Simulation summary

r²SCAN run on amorphous phase of In-Ga-Zn-O with 4:1:1 cation stoichiometry, In atom (bonded to 6 O; 2.77 Å from the defect) at interstitial H (charge -1; as a hydroxyl; nearest metals Zn at 2.3 Å, In at 2.5 Å, In at 2.6 Å, In at 2.6 Å and In at 2.8 Å) (remark: such values missed their lab check, which had only other elements; a learned potential made the glass; it may ionize in a larger cell; metals trap two of the electrons, and in HSE06 such forms are almost never as stable as charge +1) finished: quadrupole coupling constant C_Q of ¹¹⁵In = 227 MHz, electric-field-gradient (EFG) asymmetry η = 0.49
r²SCAN run on non-crystalline In₂O₃, In atom (bonded to 5 O; 2.68 Å from the defect) at interstitial H (charge -1; as a hydroxyl; nearest metals In at 2.7 Å, In at 2.8 Å, In at 2.9 Å, In at 3.0 Å and In at 3.1 Å) (remark: such values missed their lab check, which had only other elements; a learned potential made the glass; it may ionize in a larger cell; metals trap two of the electrons, and in HSE06 such forms are almost never as stable as charge +1) finished: quadrupole coupling constant C_Q of ¹¹⁵In = -273 MHz, electric-field-gradient (EFG) asymmetry η = 0.35
HSE06 on r2SCAN geometries run on a-In-Ga-O (cation ratio In:Ga = 3:1), In atom (bonded to 5 O; 3.56 Å from the defect) at an O vacancy (charge +2; the missing O was bonded to 3 In and 1 Ga; nearest metals In at 2.4 Å, In at 2.4 Å, In at 2.7 Å, Ga at 3.0 Å and Ga at 3.5 Å) (remark: such values missed their lab check, which had only other elements; a learned potential made the glass; includes a lasting rearrangement of the glass) finished: quadrupole coupling constant C_Q of ¹¹⁵In = -333 MHz
HSE06 on r2SCAN geometries run on a-In-Ga-O (cation ratio In:Ga = 2:1), In atom (with a share of the trapped electrons; neighbours O at 2.09, 2.14, 2.17 and 2.37 Å; nearest metal Ga at 2.91 Å; 1.74 Å from the defect) at an O vacancy (charge 0; the missing O was bonded to 1 In and 2 Ga; nearest metals In at 1.7 Å, Ga at 1.8 Å, Ga at 2.5 Å, Ga at 3.3 Å and In at 3.4 Å) (remark: such values missed their lab check, which had only other elements; a learned potential made the glass; includes a lasting rearrangement of the glass) finished: quadrupole coupling constant C_Q of ¹¹⁵In = 424 MHz, electric-field-gradient (EFG) asymmetry η = 0.08
r²SCAN run on a-In-Zn-O (cation ratio In:Zn = 2:1), In atom (bonded to 5 O; 3.99 Å from the defect) at interstitial H (charge -1; as a hydroxyl; nearest metals Zn at 2.2 Å, In at 2.6 Å, Zn at 2.9 Å, In at 3.1 Å and In at 3.1 Å) (remark: such values missed their lab check, which had only other elements; a learned potential made the glass; the structure isn't a minimum in HSE06; it may ionize in a larger cell; metals trap two of the electrons, and in HSE06 such forms are almost never as stable as charge +1; includes a lasting rearrangement of the glass) finished: quadrupole coupling constant C_Q of ¹¹⁵In = 186 MHz, electric-field-gradient (EFG) asymmetry η = 0.48
r²SCAN run on amorphous phase of In-Ga-Zn-O with 2:1:1 cation stoichiometry, In atom (bonded to 5 O at 2.05 to 2.17 Å), defect-free, quenched sample 2 (remark: such values missed their lab check, which had only other elements; a learned potential made the glass; the sign means little, as η is near 1) finished: quadrupole coupling constant C_Q of ¹¹⁵In = -171 MHz, electric-field-gradient (EFG) asymmetry η = 1
r²SCAN run on amorphous phase of In-Ga-Zn-O with 2:2:1 cation stoichiometry, In atom (bonded to 5 O; 3.63 Å from the defect) at interstitial H (charge +1; as a hydroxyl; nearest metals Zn at 2.5 Å, Zn at 2.7 Å, Ga at 2.8 Å, In at 2.8 Å and In at 2.9 Å) (remark: such values missed their lab check, which had only other elements; a learned potential made the glass) finished: quadrupole coupling constant C_Q of ¹¹⁵In = 113 MHz, electric-field-gradient (EFG) asymmetry η = 0.71
HSE06 on r2SCAN geometries run on a-In-Zn-O (cation ratio In:Zn = 5:1), In atom (bonded to 5 O; to 6 O without the defect; 2.83 Å from the defect) at an O vacancy (charge 0; the missing O was bonded to 4 In; nearest metals In at 1.8 Å, In at 2.0 Å, In at 2.8 Å, In at 2.8 Å and In at 3.7 Å) (remark: such values missed their lab check, which had only other elements; a learned potential made the glass; the structure isn't a minimum in HSE06; it may ionize in a larger cell; includes a lasting rearrangement of the glass) finished: quadrupole coupling constant C_Q of ¹¹⁵In = 415 MHz
LAK on r2SCAN geometries run on amorphous In-Ga-Zn oxide (In:Ga:Zn = 1:3:2), In atom (bonded to 6 O; to 5 O without the defect; 2.92 Å from the defect) at interstitial H (charge +1; as a hydroxyl; nearest metals Ga at 2.3 Å, Zn at 2.7 Å, In at 2.7 Å, Ga at 2.9 Å and In at 2.9 Å) (remark: such values missed their lab check, which had only other elements; a learned potential made the glass) finished: quadrupole coupling constant C_Q of ¹¹⁵In = 261 MHz
r²SCAN run on a-In-Zn-O (cation ratio In:Zn = 1:1), In atom (bonded to 6 O; 3.43 Å from the defect) at interstitial H (charge -1; as H on metal; nearest metals Zn at 1.7 Å, In at 1.8 Å, Zn at 2.5 Å, In at 2.8 Å and Zn at 3.3 Å) (remark: such values missed their lab check, which had only other elements; a learned potential made the glass; usually not the lowest form at this charge) finished: quadrupole coupling constant C_Q of ¹¹⁵In = -108 MHz, electric-field-gradient (EFG) asymmetry η = 0.69
LAK on r2SCAN geometries run on amorphous phase of In-Ga-Zn-O with 10:1:1 cation stoichiometry, In atom (bonded to 6 O; 3.20 Å from the defect) at interstitial H (charge +1; as a hydroxyl; nearest metals In at 2.5 Å, In at 2.6 Å, In at 2.6 Å, In at 2.9 Å and In at 3.1 Å) (remark: such values missed their lab check, which had only other elements; a learned potential made the glass) finished: quadrupole coupling constant C_Q of ¹¹⁵In = -135 MHz
HSE06 on r2SCAN geometries run on amorphous phase of In-Ga-Zn-O with 4:2:3 cation stoichiometry, In atom (bonded to 5 O; to 6 O without the defect; 2.19 Å from the defect) at an O vacancy (charge 0; the missing O was bonded to 3 In and 1 Zn; nearest metals In at 1.9 Å, In at 2.2 Å, Zn at 2.3 Å, In at 2.3 Å and Zn at 3.2 Å) (remark: such values missed their lab check, which had only other elements; a learned potential made the glass; it may ionize in a larger cell) finished: quadrupole coupling constant C_Q of ¹¹⁵In = 288 MHz
LAK on r2SCAN geometries run on amorphous InGaZnO4 of low density (5.53 g/cm³), In atom (bonded to 5 O at 2.03 to 2.29 Å), defect-free, quenched sample 4 (remark: such values missed their lab check, which had only other elements; a learned potential made the glass) finished: quadrupole coupling constant C_Q of ¹¹⁵In = -213 MHz
r²SCAN run on amorphous In-Ga-Zn oxide (In:Ga:Zn = 2:1:2), In atom (bonded to 5 O; 2.68 Å from the defect) at interstitial H (charge -1; as a hydroxyl; nearest metals Zn at 2.6 Å, In at 2.7 Å, In at 2.7 Å, Zn at 2.9 Å and In at 2.9 Å) (remark: such values missed their lab check, which had only other elements; a learned potential made the glass; it may ionize in a larger cell; metals trap two of the electrons, and in HSE06 such forms are almost never as stable as charge +1) finished: quadrupole coupling constant C_Q of ¹¹⁵In = 269 MHz, electric-field-gradient (EFG) asymmetry η = 0.33
r2SCAN with semicore states run on amorphous phase of In-Ga-Zn-O with 3:1:2 cation stoichiometry, In atom (bonded to 6 O at 2.12 to 2.35 Å), defect-free, quenched sample 3 (remark: such values missed their lab check, which had only other elements; a learned potential made the glass) finished: quadrupole coupling constant C_Q of ¹¹⁵In = -158 MHz
HSE06 on r2SCAN geometries run on amorphous phase of In-Ga-Zn-O with 1:1:2 cation stoichiometry, In atom (with a share of the trapped electrons; neighbours O at 2.13, 2.17 and 2.24 Å; nearest metal Zn at 2.61 Å; 1.51 Å from the defect) at an O vacancy (charge 0; the missing O was bonded to 1 In, 1 Ga and 2 Zn; nearest metals In at 1.5 Å, Zn at 2.2 Å, Zn at 2.3 Å, Ga at 2.7 Å and Zn at 3.5 Å) (remark: such values missed their lab check, which had only other elements; a learned potential made the glass) finished: quadrupole coupling constant C_Q of ¹¹⁵In = -424 MHz, electric-field-gradient (EFG) asymmetry η = 0.57
LAK on r2SCAN geometries run on amorphous phase of In-Ga-Zn-O with 2:3:1 cation stoichiometry, In atom (bonded to 6 O; 3.75 Å from the defect) at interstitial H (charge -1; as H on metal; nearest metals In at 1.8 Å, Ga at 1.8 Å, Zn at 2.8 Å, Ga at 3.0 Å and In at 3.1 Å) (remark: such values missed their lab check, which had only other elements; a learned potential made the glass; usually not the lowest form at this charge) finished: quadrupole coupling constant C_Q of ¹¹⁵In = -227 MHz
HSE06 on r2SCAN geometries run on amorphous In-Zn oxide (In:Zn = 1:3), In atom (bonded to 5 O; 2.07 Å from the defect) at an O vacancy (charge +2; the missing O was bonded to 1 In and 3 Zn; nearest metals In at 2.1 Å, Zn at 2.3 Å, Zn at 2.7 Å, Zn at 3.1 Å and Zn at 3.2 Å) (remark: such values missed their lab check, which had only other elements; a learned potential made the glass; the sign means little, as η is near 1) finished: quadrupole coupling constant C_Q of ¹¹⁵In = -150 MHz
LAK on r2SCAN geometries run on a-In-Ga-O (cation ratio In:Ga = 1:1), In atom (bonded to 5 O at 2.01 to 2.44 Å), defect-free, quenched sample 1 (remark: such values missed their lab check, which had only other elements; a learned potential made the glass) finished: quadrupole coupling constant C_Q of ¹¹⁵In = 178 MHz
LAK on r2SCAN geometries run on a-In-Ga-O (cation ratio In:Ga = 1:5), In atom (bonded to 6 O at 2.08 to 2.32 Å), defect-free, quenched sample 1 (remark: such values missed their lab check, which had only other elements; a learned potential made the glass) finished: quadrupole coupling constant C_Q of ¹¹⁵In = 244 MHz
LAK on r2SCAN geometries run on amorphous phase of In-Ga-Zn-O with 1:3:6 cation stoichiometry, In atom (bonded to 5 O; 3.92 Å from the defect) at an O vacancy (charge +2; the missing O was bonded to 1 In and 2 Zn; nearest metals In at 2.3 Å, Zn at 2.6 Å, Zn at 2.9 Å, Zn at 2.9 Å and Zn at 3.1 Å) (remark: such values missed their lab check, which had only other elements; a learned potential made the glass) finished: quadrupole coupling constant C_Q of ¹¹⁵In = 234 MHz
r²SCAN run on amorphous phase of In-Ga-Zn-O with 1:2:1 cation stoichiometry, In atom (bonded to 6 O; 4.00 Å from the defect) at interstitial H (charge -1; as a hydroxyl; nearest metals Ga at 2.5 Å, Ga at 2.6 Å, Ga at 2.9 Å, Ga at 3.0 Å and Zn at 3.2 Å) (remark: such values missed their lab check, which had only other elements; a learned potential made the glass; metals trap two of the electrons, and in HSE06 such forms are almost never as stable as charge +1) finished: quadrupole coupling constant C_Q of ¹¹⁵In = 104 MHz, electric-field-gradient (EFG) asymmetry η = 0.35
LAK on r2SCAN geometries run on amorphous phase of In-Ga-Zn-O with 5:1:3 cation stoichiometry, In atom (bonded to 5 O at 2.05 to 2.22 Å), defect-free, quenched sample 4 (remark: such values missed their lab check, which had only other elements; a learned potential made the glass) finished: quadrupole coupling constant C_Q of ¹¹⁵In = 172 MHz
LAK on r2SCAN geometries run on amorphous phase of In-Ga-Zn-O with 5:1:6 cation stoichiometry, In atom (bonded to 6 O; 2.72 Å from the defect) at interstitial H (charge -1; as a hydroxyl; nearest metals Zn at 2.4 Å, Zn at 2.5 Å, In at 2.7 Å, Zn at 2.9 Å and Zn at 3.3 Å) (remark: such values missed their lab check, which had only other elements; a learned potential made the glass; it may ionize in a larger cell; metals trap two of the electrons, and in HSE06 such forms are almost never as stable as charge +1) finished: quadrupole coupling constant C_Q of ¹¹⁵In = -142 MHz